Computed values

Within PBE, LiLaAs [P63/mmc] is found to have a largest local moment of 0.17 Bohr magnetons, a saturation magnetisation μ_0M_s of 0.08 T, a modulus of the electron spin polarization P(EF) of 4 % and an energetic preference for ferromagnetism over the lowest-lying alternative ordering of 11 meV per magnetic atom.
Within r2SCAN, GdAu2Ge2 [I4/mmm] is found to have a largest local moment of 7.11 Bohr magnetons, a saturation magnetisation μ_0M_s of 0.00 T, a modulus of the electron spin polarization P(EF) of 0.0 % and an energetic preference for ferromagnetism over the lowest-lying alternative ordering of -10 meV per magnetic atom.